Calculations on orthorhombic FeCo₂Ir₅ (Immm) with DFT-r2SCAN yield a net magnetization of 0.00 Bohr magnetons per atom.
Calculations on tetragonal CrO₃ (P4/nmm) with r2SCAN+rVV10 yield a net magnetization of 0.00 Bohr magnetons per atom.
Calculations on NiRhZnGa (I-4m2) with DFT-r2SCAN yield a net magnetization of 0.00 Bohr magnetons per atom.
Calculations on rhombohedral Li₄ZnN₂ (R3̄m) with DFT-HSE06 yield a net magnetization of 0.00 Bohr magnetons per atom.
Calculations on tetragonal Cs₂FeF₅ (P4/mmm) with r2SCAN+U yield a net magnetization of 0.00 Bohr magnetons per atom.
Calculations on tetragonal ThMnAl (P4/nmm) with DFT-r2SCAN yield a net magnetization of 0.00 Bohr magnetons per atom.
With DFT-r2SCAN, we obtain for monoclinic Na₃VCl₆ (P2₁/c) a net magnetization of 0.00 Bohr magnetons per atom.
Calculations on orthorhombic NH₄CuCl₃ (P222) with r2SCAN+rVV10 yield a net magnetization of 0.00 Bohr magnetons per atom.
Calculations on orthorhombic K₂IrBrF₅ (Cmcm) with DFT-r2SCAN (remark: the magnetic order is undecided) yield a net magnetization of 0.00 Bohr magnetons per atom.
With DFT-PBE, we obtain for hexagonal HoRhPb (P6̄2m) (remark: 4f moments left out) a net magnetization of 0.00 Bohr magnetons per atom.
With DFT-r2SCAN, we obtain for monoclinic Cs₂ZnSiTe₄ (C2) a net magnetization of 0.00 Bohr magnetons per atom.
With DFT-r2SCAN, we obtain for BaZnBi2 (I4/mmm) a net magnetization of 0.00 Bohr magnetons per atom.